compound & symmetry & system & method & remark & principal component of A(⁶⁷Zn) with the smallest absolute value [MHz] & middle ⁶⁷Zn A-tensor principal value (ordered by magnitude) [MHz] & ⁶⁷Zn A-tensor principal value (largest by magnitude) [MHz] \\
\hline
IGZO & P2/m & Zn$_{In}$, Ga and Zn ordered in rows, charge +1, spin 1, on the In site with 6 O at a mean 2.19 Å, about Cs symmetry, nucleus: Zn with 6 O at 2.05 to 2.24 Å, part of the defect, 2.09 Å from the atom with the most spin & hybrid DFT (HSE06) & the isotropic part lacks core polarization & -43.7 & -46.7 & -55.7 \\
wurtzite zinc oxide & P6$_3$mc & V$_{Zn}$, charge 0, spin 1, about Cs symmetry, nucleus: Zn with 4 O at 1.94 to 2.00 Å, 2.0 Å from the atom with the most spin, mean of 2 alike, the higher in isotropic coupling's size of 2 such & hybrid DFT (HSE06) & the isotropic part lacks core polarization & -8.64 & -9.11 & -11.7 \\
bixbyite In2O3 & Ia-3 & Zn on In's site, charge 0, spin 1/2, on the In site with 6 O at a mean 2.19 Å, about C2 symmetry, nucleus: Zn with 6 O at 2.10 to 2.20 Å, part of the defect, 2.1 Å from the atom with the most spin & hybrid DFT (HSE06) & a lower, rearranged state exists; the isotropic part lacks core polarization & -40.5 & -43.5 & -50.3 \\